First-principles data

Compound & System & Theory & Remark & Result \\
\hline
rearranged form of amorphous Si3N4 with F and NH & one impact of a neutral 15 eV Ar atom, incident along the normal, aimed at a point 0.1 Å from the middle of the widest gap between the top atoms, on a line that passes 0.24 Å from H 1.7 Å below the top and 0.37 Å from N 2.5 Å below the top, slab at 0 K, depths below the host's highest atom, negative above it & r2SCAN molecular dynamics & one trajectory, not a mean; a learned potential made the glass & distance from the projectile to its nearest atom (at 57.1 fs) 2.52 Å; distance from the projectile to its nearest atom (at 79.5 fs) 2.02 Å; distance from the projectile to its nearest atom (at 117.5 fs) 2.24 Å; distance from the projectile to its nearest atom (at 172.4 fs) 2.19 Å; distance from the projectile to its nearest atom (at 195 fs) 2.50 Å; distance from the projectile to its nearest atom (at 237.7 fs) 3.26 Å \\
Si(100)-(2×1) surface with all dimers doubly occupied by Cl (one per dimer atom) & one impact of a neutral 75 eV Ar atom, polar angle 0°, aim offset 0.1 Å from the middle of the largest open gap between the top atoms, incoming line 1.90 Å from Si (1.2 Å below top) and 0.15 Å from Si (2.5 Å below top), 0 K substrate, depths below the host's highest atom, negative above it & r2SCAN molecular dynamics & one trajectory, not a mean & distance from the projectile to its nearest atom (at 0.7 fs) 3.72 Å; distance from the projectile to its nearest atom (at 4.1 fs) 3.28 Å; distance from the projectile to its nearest atom (at 7.5 fs) 2.92 Å; distance from the projectile to its nearest atom (at 10.9 fs) 2.68 Å; distance from the projectile to its nearest atom (at 14.4 fs) 2.60 Å; distance from the projectile to its nearest atom (at 17.8 fs) 2.68 Å \\